Calculated properties

Task: estimate the r2SCAN result for Cs2AgCdF6 [I4/mmm].
Answer: net magnetic moment μ 0.00 Bohr magnetons per atom

Q: What does r2SCAN give for Co1 Zn4 Zr5 [P4/mmm]?
A: The net magnetic moment μ is 0.14 Bohr magnetons per atom.

Task: estimate the r2SCAN+rVV10 result for K2Ce2S5 [Cmce].
Answer: net magnetic moment μ 0.00 Bohr magnetons per atom

Task: estimate the r2SCAN result for Hf4CoNiAs2 [Pm].
Answer: net magnetic moment μ 0.00 Bohr magnetons per atom

Q: What does r2SCAN give for Ac2 Cs2 Ir1 O7 [R-3c]?
A: The net magnetic moment μ is 0.00 Bohr magnetons per atom.

Q: What does r2SCAN+rVV10 give for Cs2 Np1 Pa2 Se6 [C2/m]?
A: The net magnetic moment μ is 0.00 Bohr magnetons per atom.

Task: estimate the r2SCAN result for CaFe2As2 [I4/mmm].
Answer: net magnetic moment μ 0.00 Bohr magnetons per atom

Q: What does r2SCAN+U give for MnTiO3 [Cmcm]?
A: The net magnetic moment μ is 0.00 Bohr magnetons per atom.

Q: What does r2SCAN give for Ag3 Cr2 Mn1 Se6 [C2/m]?
A: The net magnetic moment μ is 0.83 Bohr magnetons per atom.

Task: estimate the r2SCAN+rVV10 result for Sr8P5 [C2/m].
Answer: net magnetic moment μ 0.07 Bohr magnetons per atom

Task: estimate the r2SCAN result for Fe1 Pt2 Zn1 [I4/mmm].
Answer: net magnetic moment μ 0.99 Bohr magnetons per atom

Task: estimate the r2SCAN result for Y3CrS6 [Pnnm].
Answer: net magnetic moment μ 0.30 Bohr magnetons per atom

Q: What does r2SCAN give for Ag1 Ba1 Sr1 [I4mm]?
A: The net magnetic moment μ is 0.04 Bohr magnetons per atom.

Q: What does r2SCAN give for Np1 S2 Th1 [R-3m]?
A: The net magnetic moment μ is 1.00 Bohr magnetons per atom.

Q: What does r2SCAN give for Al3 Nb1 Sc6 [P2_1/m]?
A: The net magnetic moment μ is 0.06 Bohr magnetons per atom.

Q: What does r2SCAN+rVV10 give for Cl2 I4 K2 Tc1 [C2/m]?
A: The net magnetic moment μ is 0.00 Bohr magnetons per atom.